DFT results

the monoclinic intermetallic Ca2Cu2Sn(010) surface (C2/c, monoclinic) (d_slab = 8.4 Å) was studied in DFT (LDA) (remark: doubtful: it includes the strain energy of another functional's geometry), where its surface energy σ equals 0.9 J m-2.

The (11-20) surface of YVN2 (P63/mmc) (4.6 Å film) was studied in optPBE-vdW (remark: doubtful: it includes the strain energy of another functional's geometry), where its surface energy σ equals 2.0 J m-2.

the hexagonal SrHSBr(11-20) surface (P6_3mc, hexagonal) (d_slab = 11.7 Å) was studied in PET-OMAD-S (machine-learned potential), where its surface energy σ equals 0.3 J m-2.

the tetragonal Hf3Zr2CN4(110) surface (I4mm, tetragonal) (d_slab = 9.1 Å) was studied in DFT-r2SCAN, where its surface energy σ equals 1.6 J m-2.

Within WC, the orthorhombic scandium copper tin sulfide ScCuSnS3(110) surface (Cmc2_1, orthorhombic) (d_slab = 10.8 Å) (remark: doubtful: it includes the strain energy of another functional's geometry) is found to have a surface energy σ of 0.5 J m-2.

Within DFT-PBEsol, the (100) surface of Hf2TiN (Immm) (11.3 Å film) is found to have a surface energy σ of 2.6 J m-2.

the hexagonal intermetallic Mg2RuIn(0001) surface (P6_3/mmc, hexagonal) (d_slab = 16.7 Å) was studied in DFT-PBEsol, where its surface energy σ equals 1.0 J m-2.

the monoclinic Ba4GeBr4(001) surface (C2/m, monoclinic) (d_slab = 10.0 Å) was studied in PET-MAD-S 1.6 (machine-learned potential), where its surface energy σ equals 0.1 J m-2.

the cubic intermetallic RbNa2Bi(110) surface (Fm-3m, cubic) (d_slab = 16.9 Å) was studied in DFT-r2SCAN, where its surface energy σ equals 0.3 J m-2.

Within DFT-r2SCAN, the tetragonal zirconium titanium vanadium nitride Zr2Ti2VN5(110) surface (I4mm, tetragonal) (d_slab = 6.5 Å) is found to have a surface energy σ of 1.3 J m-2.

Within DFT-PBEsol, the CuAu-type NbIr(101) surface (d_slab = 11.4 Å) (remark: doubtful: the cells may differ in a second way, such as a distortion that only some of them made, so their differences needn't come from the stated change) is found to have a surface energy σ of 2.5 J m-2.

Within DFT (LDA), the monoclinic Rb2ZrCl4Br2(010) surface (C2/m, monoclinic) (d_slab = 7.2 Å) (remark: doubtful: it includes the strain energy of another functional's geometry) is found to have a surface energy σ of 0.1 J m-2.

the hexagonal intermetallic MgAu2Ga(10-10) surface (P6_3/mmc, hexagonal) (d_slab = 11.4 Å) was studied in DFT-r2SCAN, where its surface energy σ equals 1.3 J m-2.

the tetragonal intermetallic MgSc2Ir(110) surface (P4/mmm, tetragonal) (d_slab = 4.4 Å) was studied in r²SCAN+SOC, where its surface energy σ equals 1.2 J m-2.

Within DFT-HSE06, the orthorhombic scandium indium nitride Sc2InN(001) surface (Cmcm, orthorhombic) (d_slab = 6.7 Å) (remark: doubtful: it includes the strain energy of another functional's geometry) is found to have a surface energy σ of 1.0 J m-2.

The (101) surface of Y8Ti (I4/mmm) (8.8 Å film) was studied in DFT-PBEsol, where its surface energy σ equals 1.1 J m-2.

the orthorhombic Ag2TlAsS4(010) surface (I222, orthorhombic) (d_slab = 10.1 Å) was studied in DFT-HSE06 (remark: doubtful), where its surface energy σ equals 0.1 J m-2.

the trigonal intermetallic FeCo5Pd2(11-20) surface (P3m1, trigonal) (d_slab = 6.4 Å) was studied in EAM (force field), where its surface energy σ equals 2.0 J m-2.

Within PET-OMat-S (machine-learned potential), the monoclinic cobalt rhodium arsenide CoRhAs2(010) surface (P2_1/m, monoclinic) (d_slab = 5.3 Å) is found to have a surface energy σ of 1.1 J m-2.

Within r²SCAN+rVV10, the rhombohedral intermetallic CoCu5Al(11-20) surface (R3m, rhombohedral) (d_slab = 6.4 Å) (remark: doubtful: it includes the strain energy of another functional's geometry) is found to have a surface energy σ of 1.9 J m-2.

the hexagonal intermetallic La3RhAl3Sn2(10-10) surface (P-62m, hexagonal) (d_slab = 6.4 Å) was studied in optPBE-vdW (remark: doubtful: it includes the strain energy of another functional's geometry), where its surface energy σ equals 0.9 J m-2.

The (11-20) surface of Nb3WC4 (R-3m) (4.7 Å film) was studied in PET-OMat-S (machine-learned potential), where its surface energy σ equals 2.6 J m-2.

the monoclinic Sn2Si5C(010) surface (Cm, monoclinic) (d_slab = 7.7 Å) was studied in DFT-HSE06 (remark: doubtful: it includes the strain energy of another functional's geometry), where its surface energy σ equals 1.2 J m-2.

the tetragonal intermetallic ZrNi5Al4(110) surface (P4/mmm, tetragonal) (d_slab = 4.1 Å) was studied in DFT-PBEsol, where its surface energy σ equals 1.7 J m-2.